Relaxed structures from a DFT study of interstitial N at the Si core of the Frank partial of vacancy type in SiC (P63mc)

They can include metastable forms and reference structures, such as a clean host or a free molecule. Learned potentials proposed many of the starting structures, and made any amorphous part.

The defect in the perfect supercell (C384NSi384, charge +3), relaxed in r2SCAN:
769
Lattice="15.992 -20.1532 0 15.992 20.1532 0 0 0 12.3107" pbc="T T T"
C 17.767 -15.739 0.001
C 10.659 -13.224 -0.001
C 21.323 -13.229 -0.001
C 14.216 -10.697 -0.001
C 19.547 -10.702 -0.001
Si 10.664 -10.078 -0.001
Si 15.994 -10.072 -0.001
Si 21.325 -10.077 -0.001
C 15.994 -8.187 -0.001
C 21.325 -8.19 -0.001
Si 7.125 -7.574 -0.001
Si 12.444 -7.558 -0.001
Si 17.772 -7.556 -0.001
Si 23.1 -7.56 -0.001
C 7.107 -5.677 0.011
C 12.442 -5.664 -0.001
C 17.771 -5.664 -0.001
C 23.102 -5.665 -0.001
Si 15.996 -5.039 -0.001
Si 21.322 -5.041 -0.001
Si 26.65 -5.044 -0.001
C 5.349 -3.185 0.008
C 15.994 -3.152 -0.001
C 21.323 -3.152 -0.001
C 26.654 -3.152 -0.001
Si 14.22 -2.52 -0.001
Si 19.545 -2.521 -0.001
C 14.217 -0.626 -0.001
C 19.544 -0.626 -0.001
Si 15.994 -0.003 -0.001
Si 21.317 -0.003 -0.001
C 15.992 1.886 -0.001
C 21.32 1.887 -0.001
Si 12.443 2.517 -0.001
Si 17.768 2.516 -0.001
Si 23.092 2.518 -0.001
C 7.108 4.41 -0.001
C 12.438 4.411 -0.001
C 17.768 4.412 -0.001
C 23.097 4.413 -0.001
Si 10.664 5.036 -0.001
Si 15.991 5.032 -0.001
Si 21.319 5.033 -0.001
C 10.662 6.923 -0.001
C 15.992 6.924 -0.001
C 21.322 6.925 -0.001
Si 8.886 7.556 -0.001
Si 14.214 7.55 -0.001
C 8.886 9.45 -0.001
C 14.216 9.448 -0.001
Si 10.661 10.071 -0.001
Si 21.325 10.06 -0.001
C 10.664 11.962 -0.001
C 21.327 11.971 0.001
Si 12.437 12.588 -0.001
C 12.443 14.488 0
C 17.798 14.463 0.002
Si 15.069 -17.587 1.538
C 15.095 -15.717 1.538
Si 13.313 -15.097 1.538
Si 18.658 -15.105 1.538
C 13.323 -13.219 1.538
C 18.657 -13.226 1.538
Si 11.545 -12.59 1.538
Si 16.881 -12.587 1.538
C 11.55 -10.699 1.538
C 16.882 -10.699 1.538
C 22.212 -10.703 1.538
Si 8.002 -10.087 1.538
Si 13.329 -10.074 1.538
Si 18.66 -10.074 1.538
C 8.002 -8.195 1.538
C 13.329 -8.188 1.538
C 18.659 -8.189 1.538
C 23.99 -8.191 1.538
Si 9.784 -7.563 1.538
Si 15.108 -7.556 1.538
Si 20.436 -7.558 1.538
Si 25.764 -7.562 1.538
C 9.779 -5.668 1.538
C 15.106 -5.663 1.538
C 20.436 -5.664 1.538
C 25.767 -5.665 1.538
Si 8.018 -5.043 1.538
Si 13.333 -5.039 1.538
Si 18.659 -5.04 1.538
Si 23.986 -5.042 1.538
C 2.769 -3.286 1.538
C 8.01 -3.158 1.538
C 13.331 -3.152 1.538
C 18.659 -3.152 1.538
C 23.988 -3.152 1.538
C 29.323 -3.148 1.538
Si 6.249 -2.531 1.538
Si 11.56 -2.521 1.538
Si 16.883 -2.52 1.538
Si 22.207 -2.521 1.538
Si 27.529 -2.521 1.538
C 1.336 -0.992 1.538
C 6.234 -0.638 1.538
C 11.553 -0.627 1.538
C 16.88 -0.626 1.538
C 22.206 -0.626 1.538
C 27.521 -0.624 1.538
C 0.342 -0.217 1.538
Si 2.94 0.038 1.538
Si 8.021 -0.002 1.538
Si 13.333 -0.002 1.538
Si 18.656 -0.003 1.538
Si 23.976 -0.001 1.538
Si 29.267 0.016 1.538
C 2.658 1.869 1.538
C 8 1.883 1.538
C 13.328 1.886 1.538
C 18.656 1.886 1.538
C 23.983 1.888 1.538
C 29.308 1.895 1.538
Si 4.465 2.534 1.538
Si 9.782 2.519 1.538
Si 15.105 2.516 1.538
Si 20.43 2.516 1.538
Si 25.753 2.523 1.538
C 4.441 4.412 1.538
C 9.773 4.411 1.538
C 15.103 4.412 1.538
C 20.433 4.412 1.538
C 25.762 4.415 1.538
Si 8.001 5.038 1.538
Si 13.327 5.034 1.538
Si 18.655 5.032 1.538
Si 23.982 5.037 1.538
C 7.996 6.924 1.538
C 13.327 6.923 1.538
C 18.658 6.924 1.538
C 23.987 6.926 1.538
Si 16.881 7.549 1.538
Si 6.222 7.558 1.538
Si 11.55 7.553 1.538
Si 22.21 7.55 1.538
C 11.55 9.449 1.538
C 16.885 9.452 1.538
C 22.213 9.451 1.538
Si 7.997 10.074 1.538
Si 13.325 10.066 1.538
Si 18.663 10.057 1.538
C 13.329 11.96 1.538
C 18.672 11.972 1.538
Si 20.453 12.534 1.538
Si 15.102 12.574 1.538
N 20.465 14.444 1.538
C 15.11 14.478 1.538
Si 18.692 15.02 1.538
Si 13.323 15.104 1.538
Si 16.969 17.319 1.538
C 15.964 -18.186 3.107
Si 17.772 -17.619 3.093
C 17.767 -15.739 3.075
Si 15.988 -15.097 3.079
C 10.659 -13.224 3.077
C 15.992 -13.22 3.078
C 21.323 -13.229 3.076
Si 14.213 -12.586 3.077
Si 19.548 -12.592 3.077
C 8.886 -10.702 3.077
C 14.216 -10.697 3.077
C 19.547 -10.702 3.077
Si 10.664 -10.078 3.077
Si 15.994 -10.072 3.077
Si 21.325 -10.077 3.077
C 10.664 -8.19 3.077
C 15.994 -8.187 3.077
C 21.325 -8.19 3.077
Si 7.125 -7.574 3.077
Si 12.444 -7.558 3.077
Si 17.772 -7.556 3.077
Si 23.1 -7.56 3.077
C 7.107 -5.677 3.065
C 12.442 -5.664 3.077
C 17.771 -5.664 3.077
C 23.102 -5.665 3.077
Si 5.365 -5.057 3.102
Si 10.672 -5.041 3.077
Si 15.996 -5.039 3.077
Si 21.322 -5.041 3.077
Si 26.65 -5.044 3.077
C 5.349 -3.185 3.067
C 10.668 -3.154 3.077
C 15.994 -3.152 3.077
C 21.323 -3.152 3.077
C 26.654 -3.152 3.077
Si 3.589 -2.564 3.092
Si 8.902 -2.523 3.079
Si 14.22 -2.52 3.077
Si 19.545 -2.521 3.077
Si 24.869 -2.522 3.077
C 3.6 -0.656 3.104
C 8.892 -0.63 3.078
C 14.217 -0.626 3.077
C 19.544 -0.626 3.077
C 24.867 -0.626 3.077
C 30.137 -0.629 3.099
Si 5.389 -0.001 3.092
Si 10.674 -0.002 3.078
Si 15.994 -0.003 3.077
Si 21.317 -0.003 3.077
Si 26.63 0.003 3.079
C 5.335 1.88 3.078
C 10.663 1.885 3.077
C 15.992 1.886 3.077
C 21.32 1.887 3.077
C 26.646 1.89 3.078
Si 7.122 2.521 3.078
Si 12.443 2.517 3.077
Si 17.768 2.516 3.077
Si 23.092 2.518 3.077
Si 28.41 2.532 3.082
C 7.108 4.41 3.077
C 12.438 4.411 3.077
C 17.768 4.412 3.077
C 23.097 4.413 3.077
C 28.426 4.421 3.078
Si 5.336 5.042 3.08
Si 10.664 5.036 3.077
Si 15.991 5.032 3.076
Si 21.319 5.033 3.077
Si 26.644 5.043 3.077
C 10.662 6.923 3.077
C 15.992 6.924 3.076
C 21.322 6.925 3.077
Si 19.545 7.547 3.077
Si 8.886 7.556 3.077
Si 14.214 7.55 3.077
Si 24.874 7.556 3.077
C 8.886 9.45 3.077
C 14.216 9.448 3.076
C 19.548 9.449 3.078
Si 10.661 10.071 3.077
Si 15.991 10.061 3.079
Si 21.325 10.06 3.077
C 10.664 11.962 3.077
C 15.996 11.956 3.077
C 21.327 11.971 3.075
Si 12.437 12.588 3.077
Si 17.771 12.563 3.088
C 12.443 14.488 3.076
C 17.798 14.463 3.074
Si 15.993 15.066 3.084
C 16.006 16.98 3.079
Si 14.206 17.618 3.078
Si 31.787 0.149 3.298
C 15.093 -15.708 4.626
Si 13.311 -15.095 4.619
Si 18.66 -15.108 4.617
C 13.323 -13.217 4.616
C 18.657 -13.227 4.615
Si 11.545 -12.589 4.616
Si 16.882 -12.586 4.617
C 11.55 -10.698 4.616
C 16.882 -10.698 4.616
C 22.212 -10.703 4.615
Si 8 -10.084 4.616
Si 13.328 -10.073 4.616
Si 18.66 -10.074 4.616
C 7.999 -8.192 4.616
C 13.329 -8.187 4.616
C 18.66 -8.189 4.616
C 23.99 -8.191 4.615
Si 9.781 -7.562 4.616
Si 15.107 -7.556 4.616
Si 20.436 -7.558 4.616
Si 25.764 -7.562 4.616
C 9.774 -5.667 4.613
C 15.106 -5.663 4.616
C 20.436 -5.664 4.616
C 25.768 -5.665 4.615
Si 8.007 -5.045 4.62
Si 13.332 -5.039 4.616
Si 18.659 -5.04 4.616
Si 23.986 -5.042 4.616
C 2.668 -3.153 4.615
C 8.005 -3.159 4.615
C 13.33 -3.152 4.616
C 18.659 -3.152 4.616
C 23.988 -3.152 4.616
C 29.325 -3.155 4.615
Si 6.241 -2.535 4.624
Si 11.559 -2.521 4.617
Si 16.883 -2.52 4.616
Si 22.207 -2.521 4.616
Si 27.532 -2.525 4.617
C 0.872 -0.613 4.606
C 6.234 -0.64 4.624
C 11.553 -0.627 4.617
C 16.88 -0.626 4.615
C 22.206 -0.626 4.616
C 27.515 -0.627 4.623
Si 2.667 0.01 4.622
Si 8.017 -0.003 4.62
Si 13.333 -0.002 4.616
Si 18.656 -0.003 4.615
Si 23.976 -0.001 4.617
C 2.665 1.886 4.616
C 7.998 1.882 4.617
C 13.327 1.886 4.616
C 18.655 1.886 4.615
C 23.982 1.888 4.616
C 29.305 1.897 4.624
Si 4.45 2.523 4.62
Si 9.78 2.518 4.616
Si 15.105 2.516 4.616
Si 20.43 2.516 4.615
Si 25.751 2.523 4.617
C 4.442 4.41 4.615
C 9.773 4.411 4.616
C 15.103 4.412 4.615
C 20.433 4.412 4.615
C 25.761 4.416 4.616
Si 8 5.038 4.617
Si 13.327 5.034 4.616
Si 18.655 5.032 4.616
Si 23.981 5.037 4.616
C 7.996 6.923 4.616
C 13.327 6.924 4.616
C 18.657 6.924 4.616
C 23.986 6.927 4.616
Si 16.879 7.548 4.616
Si 6.222 7.558 4.616
Si 11.55 7.553 4.616
Si 22.209 7.552 4.616
C 11.551 9.449 4.615
C 16.882 9.447 4.617
C 22.212 9.453 4.615
Si 7.997 10.074 4.616
Si 13.326 10.067 4.616
Si 18.657 10.059 4.62
C 13.329 11.961 4.615
C 18.661 11.954 4.62
Si 15.102 12.578 4.62
Si 20.434 12.577 4.622
C 15.111 14.48 4.619
C 20.435 14.48 4.598
Si 13.324 15.104 4.616
Si 18.66 15.103 4.624
Si 16.881 17.629 4.62
Si 15.07 -17.575 4.659
Si 29.259 0.01 4.656
C 15.985 -18.257 6.159
Si 17.767 -17.623 6.16
C 17.766 -15.737 6.154
Si 15.992 -15.094 6.162
C 10.659 -13.223 6.155
C 15.993 -13.217 6.156
C 21.323 -13.229 6.154
Si 14.213 -12.586 6.155
Si 19.549 -12.592 6.155
C 8.885 -10.701 6.155
C 14.216 -10.697 6.155
C 19.547 -10.702 6.154
Si 10.663 -10.077 6.155
Si 15.994 -10.072 6.154
Si 21.325 -10.077 6.154
C 10.663 -8.189 6.155
C 15.994 -8.187 6.154
C 21.325 -8.19 6.154
Si 7.113 -7.565 6.155
Si 12.443 -7.557 6.154
Si 17.772 -7.556 6.154
Si 23.1 -7.56 6.154
C 7.109 -5.668 6.152
C 12.439 -5.664 6.154
C 17.771 -5.663 6.154
C 23.102 -5.665 6.154
Si 5.341 -5.046 6.157
Si 10.668 -5.041 6.155
Si 15.995 -5.039 6.155
Si 21.323 -5.041 6.154
Si 26.651 -5.045 6.155
C 5.332 -3.158 6.153
C 10.666 -3.154 6.155
C 15.994 -3.152 6.154
C 21.323 -3.152 6.154
C 26.654 -3.153 6.155
Si 3.561 -2.523 6.16
Si 8.897 -2.523 6.157
Si 14.22 -2.52 6.155
Si 19.545 -2.521 6.154
Si 24.869 -2.522 6.155
C 3.548 -0.629 6.151
C 8.89 -0.63 6.157
C 14.217 -0.626 6.154
C 19.543 -0.626 6.154
C 24.865 -0.626 6.157
C 30.199 -0.623 6.158
Si 5.336 -0.002 6.157
Si 10.671 -0.002 6.156
Si 15.994 -0.003 6.154
Si 21.316 -0.003 6.154
Si 26.628 0.003 6.163
Si 31.968 0.012 6.179
C 5.331 1.881 6.154
C 10.663 1.885 6.155
C 15.992 1.886 6.154
C 21.319 1.887 6.154
C 26.642 1.89 6.157
Si 7.114 2.519 6.155
Si 12.442 2.517 6.155
Si 17.768 2.516 6.154
Si 23.09 2.519 6.154
Si 28.407 2.533 6.162
C 7.107 4.41 6.154
C 12.438 4.411 6.154
C 17.768 4.411 6.154
C 23.096 4.413 6.154
C 28.423 4.421 6.156
Si 5.335 5.04 6.155
Si 10.664 5.035 6.155
Si 15.991 5.032 6.154
Si 21.319 5.034 6.154
Si 26.643 5.044 6.155
C 10.662 6.924 6.154
C 15.992 6.923 6.155
C 21.322 6.925 6.154
Si 19.545 7.548 6.155
Si 8.886 7.556 6.155
Si 14.214 7.551 6.155
Si 24.873 7.557 6.155
C 8.886 9.45 6.154
C 14.216 9.449 6.154
C 19.547 9.447 6.156
Si 10.661 10.071 6.154
Si 15.991 10.064 6.156
Si 21.323 10.066 6.156
C 10.663 11.962 6.154
C 15.995 11.959 6.156
C 21.325 11.961 6.154
Si 12.437 12.588 6.155
Si 17.768 12.582 6.158
C 12.443 14.487 6.154
C 17.773 14.485 6.154
Si 15.994 15.107 6.158
C 15.994 17.004 6.152
Si 14.209 17.63 6.157
Si 15.089 -17.617 7.693
C 15.099 -15.73 7.693
Si 13.318 -15.102 7.693
Si 18.66 -15.108 7.693
C 13.325 -13.221 7.693
C 18.658 -13.226 7.693
Si 11.546 -12.591 7.693
Si 16.884 -12.584 7.693
C 11.55 -10.699 7.693
C 16.883 -10.696 7.693
C 22.212 -10.703 7.693
Si 7.998 -10.081 7.693
Si 13.328 -10.073 7.693
Si 18.66 -10.073 7.693
C 7.997 -8.19 7.693
C 13.328 -8.187 7.693
C 18.66 -8.188 7.693
C 23.99 -8.191 7.693
Si 9.778 -7.56 7.693
Si 15.107 -7.555 7.693
Si 20.436 -7.558 7.693
Si 25.764 -7.562 7.693
C 9.774 -5.665 7.693
C 15.105 -5.663 7.693
C 20.436 -5.664 7.693
C 25.768 -5.666 7.693
Si 8.004 -5.043 7.693
Si 13.331 -5.039 7.693
Si 18.659 -5.04 7.693
Si 23.986 -5.043 7.693
C 2.667 -3.153 7.693
C 7.998 -3.155 7.693
C 13.33 -3.152 7.693
C 18.659 -3.152 7.693
C 23.988 -3.153 7.693
C 29.319 -3.152 7.693
Si 6.229 -2.524 7.693
Si 11.559 -2.521 7.693
Si 16.883 -2.52 7.693
Si 22.207 -2.522 7.693
Si 27.534 -2.522 7.693
C 0.889 -0.625 7.693
C 6.217 -0.631 7.693
C 11.554 -0.628 7.693
C 16.88 -0.626 7.693
C 22.204 -0.627 7.693
C 27.532 -0.624 7.693
Si 2.667 0.005 7.693
Si 8.004 -0.002 7.693
Si 13.333 -0.002 7.693
Si 18.656 -0.003 7.693
Si 23.973 -0.001 7.693
Si 29.298 0.007 7.693
C 2.663 1.887 7.693
C 7.997 1.883 7.693
C 13.327 1.886 7.693
C 18.655 1.886 7.693
C 23.98 1.888 7.693
C 29.31 1.894 7.693
Si 4.446 2.522 7.693
Si 9.778 2.518 7.693
Si 15.105 2.516 7.693
Si 20.43 2.517 7.693
Si 25.748 2.524 7.693
C 4.442 4.411 7.693
C 9.773 4.41 7.693
C 15.103 4.411 7.693
C 20.433 4.412 7.693
C 25.759 4.416 7.693
Si 7.999 5.037 7.693
Si 13.327 5.034 7.693
Si 18.655 5.032 7.693
Si 23.98 5.038 7.693
C 7.996 6.923 7.693
C 13.327 6.924 7.693
C 18.657 6.923 7.693
C 23.986 6.927 7.693
Si 16.88 7.549 7.693
Si 6.221 7.558 7.693
Si 11.55 7.554 7.693
Si 22.209 7.553 7.693
C 11.551 9.45 7.693
C 16.882 9.447 7.693
C 22.212 9.451 7.693
Si 7.997 10.074 7.693
Si 13.326 10.069 7.693
Si 18.657 10.064 7.693
C 13.329 11.962 7.693
C 18.66 11.959 7.693
Si 15.102 12.587 7.693
Si 20.436 12.585 7.693
C 15.108 14.489 7.693
C 20.435 14.485 7.693
Si 13.325 15.108 7.693
Si 18.661 15.107 7.693
Si 16.882 17.629 7.693
C 15.985 -18.257 9.227
Si 17.767 -17.623 9.227
C 17.766 -15.737 9.233
Si 15.992 -15.094 9.225
C 10.659 -13.223 9.232
C 15.993 -13.217 9.23
C 21.323 -13.229 9.232
Si 14.213 -12.586 9.231
Si 19.549 -12.592 9.232
C 8.885 -10.701 9.232
C 14.216 -10.697 9.232
C 19.547 -10.702 9.232
Si 10.663 -10.077 9.232
Si 15.994 -10.072 9.232
Si 21.325 -10.077 9.232
C 10.663 -8.189 9.232
C 15.994 -8.187 9.232
C 21.325 -8.19 9.232
Si 7.113 -7.565 9.231
Si 12.443 -7.557 9.232
Si 17.772 -7.556 9.232
Si 23.1 -7.56 9.232
C 7.109 -5.668 9.234
C 12.439 -5.664 9.233
C 17.771 -5.663 9.232
C 23.102 -5.665 9.232
Si 5.341 -5.046 9.229
Si 10.668 -5.041 9.232
Si 15.995 -5.039 9.232
Si 21.323 -5.041 9.232
Si 26.651 -5.045 9.232
C 5.332 -3.157 9.234
C 10.666 -3.154 9.232
C 15.994 -3.152 9.232
C 21.323 -3.152 9.232
C 26.654 -3.153 9.232
Si 3.561 -2.523 9.227
Si 8.897 -2.523 9.229
Si 14.22 -2.52 9.232
Si 19.545 -2.521 9.232
Si 24.869 -2.522 9.232
C 3.548 -0.629 9.235
C 8.89 -0.63 9.229
C 14.217 -0.626 9.232
C 19.543 -0.626 9.232
C 24.865 -0.626 9.23
C 30.199 -0.623 9.228
Si 5.336 -0.002 9.23
Si 10.671 -0.002 9.231
Si 15.994 -0.003 9.232
Si 21.316 -0.003 9.232
Si 26.628 0.003 9.224
Si 31.968 0.012 9.207
C 5.331 1.881 9.233
C 10.663 1.885 9.232
C 15.992 1.886 9.232
C 21.319 1.887 9.232
C 26.642 1.89 9.23
Si 7.114 2.519 9.231
Si 12.442 2.517 9.232
Si 17.768 2.516 9.232
Si 23.09 2.519 9.232
Si 28.407 2.532 9.225
C 7.107 4.41 9.232
C 12.438 4.411 9.232
C 17.768 4.411 9.232
C 23.096 4.413 9.232
C 28.423 4.421 9.23
Si 5.335 5.04 9.231
Si 10.664 5.035 9.232
Si 15.991 5.032 9.232
Si 21.319 5.034 9.232
Si 26.643 5.044 9.231
C 10.662 6.924 9.232
C 15.992 6.923 9.232
C 21.322 6.925 9.232
Si 19.545 7.549 9.231
Si 8.886 7.556 9.232
Si 14.214 7.551 9.232
Si 24.873 7.557 9.232
C 8.886 9.45 9.232
C 14.216 9.449 9.232
C 19.547 9.447 9.231
Si 10.661 10.071 9.232
Si 15.991 10.064 9.231
Si 21.323 10.066 9.231
C 10.663 11.962 9.232
C 15.995 11.959 9.231
C 21.325 11.961 9.232
Si 12.437 12.588 9.231
Si 17.768 12.582 9.229
C 12.443 14.487 9.232
C 17.773 14.485 9.232
Si 15.994 15.107 9.229
C 15.994 17.004 9.235
Si 14.209 17.63 9.229
Si 15.07 -17.575 10.728
Si 29.259 0.01 10.73
C 15.093 -15.708 10.761
Si 13.311 -15.095 10.767
Si 18.66 -15.108 10.769
C 13.323 -13.217 10.77
C 18.657 -13.227 10.771
Si 11.545 -12.589 10.77
Si 16.882 -12.586 10.77
C 11.55 -10.698 10.771
C 16.882 -10.698 10.771
C 22.212 -10.703 10.771
Si 8 -10.084 10.77
Si 13.328 -10.073 10.771
Si 18.66 -10.074 10.771
C 7.999 -8.192 10.77
C 13.329 -8.187 10.771
C 18.66 -8.189 10.771
C 23.99 -8.191 10.771
Si 9.781 -7.562 10.771
Si 15.107 -7.556 10.771
Si 20.436 -7.558 10.771
Si 25.764 -7.562 10.771
C 9.774 -5.667 10.774
C 15.106 -5.663 10.771
C 20.436 -5.664 10.771
C 25.768 -5.665 10.771
Si 8.007 -5.045 10.767
Si 13.332 -5.039 10.771
Si 18.659 -5.04 10.771
Si 23.986 -5.042 10.771
C 2.668 -3.153 10.771
C 8.005 -3.159 10.771
C 13.33 -3.152 10.771
C 18.659 -3.152 10.771
C 23.988 -3.152 10.771
C 29.325 -3.155 10.771
Si 6.241 -2.535 10.762
Si 11.559 -2.521 10.77
Si 16.883 -2.52 10.771
Si 22.207 -2.521 10.771
Si 27.532 -2.525 10.77
C 0.872 -0.613 10.781
C 6.234 -0.64 10.763
C 11.553 -0.627 10.77
C 16.88 -0.626 10.771
C 22.206 -0.626 10.771
C 27.515 -0.627 10.763
Si 2.667 0.01 10.764
Si 8.017 -0.003 10.766
Si 13.333 -0.002 10.77
Si 18.656 -0.003 10.771
Si 23.976 -0.001 10.77
C 2.665 1.886 10.771
C 7.998 1.882 10.77
C 13.327 1.886 10.771
C 18.655 1.886 10.771
C 23.982 1.888 10.771
C 29.305 1.897 10.763
Si 4.45 2.523 10.767
Si 9.78 2.518 10.77
Si 15.105 2.516 10.771
Si 20.43 2.516 10.771
Si 25.751 2.523 10.769
C 4.442 4.41 10.771
C 9.773 4.411 10.771
C 15.103 4.412 10.771
C 20.433 4.412 10.771
C 25.761 4.416 10.771
Si 8 5.038 10.77
Si 13.327 5.034 10.771
Si 18.655 5.032 10.771
Si 23.981 5.037 10.771
C 7.996 6.923 10.771
C 13.327 6.924 10.771
C 18.657 6.924 10.771
C 23.986 6.927 10.771
Si 16.879 7.548 10.77
Si 6.222 7.558 10.77
Si 11.55 7.553 10.771
Si 22.209 7.552 10.771
C 11.551 9.449 10.771
C 16.882 9.447 10.77
C 22.212 9.453 10.771
Si 7.997 10.074 10.771
Si 13.326 10.067 10.771
Si 18.657 10.059 10.766
C 13.329 11.961 10.771
C 18.661 11.954 10.766
Si 15.102 12.578 10.767
Si 20.434 12.577 10.764
C 15.111 14.48 10.768
C 20.435 14.48 10.788
Si 13.324 15.104 10.77
Si 18.66 15.103 10.762
Si 16.881 17.629 10.767
Si 31.787 0.149 12.089
C 15.964 -18.186 12.279
Si 17.772 -17.619 12.293
Si 15.988 -15.097 12.307
C 15.992 -13.22 12.309
Si 14.213 -12.586 12.309
Si 19.548 -12.592 12.309
C 8.886 -10.702 12.309
C 10.665 -8.19 12.309
Si 5.365 -5.057 12.285
Si 10.672 -5.041 12.309
C 10.668 -3.154 12.309
Si 3.589 -2.564 12.294
Si 8.902 -2.523 12.307
Si 24.869 -2.522 12.309
C 3.6 -0.655 12.282
C 8.892 -0.63 12.308
C 24.867 -0.626 12.309
C 30.137 -0.629 12.288
Si 5.389 -0.001 12.294
Si 10.674 -0.002 12.309
Si 26.63 0.003 12.307
C 5.335 1.88 12.309
C 10.663 1.885 12.309
C 26.646 1.89 12.309
Si 7.122 2.522 12.309
Si 28.41 2.532 12.305
C 28.426 4.421 12.309
Si 5.336 5.042 12.307
Si 26.644 5.043 12.309
Si 19.545 7.547 12.309
Si 24.874 7.556 12.309
C 19.548 9.449 12.309
Si 15.991 10.061 12.308
C 15.996 11.956 12.309
Si 17.771 12.563 12.299
Si 15.993 15.066 12.303
C 16.006 16.98 12.308
Si 14.206 17.618 12.308
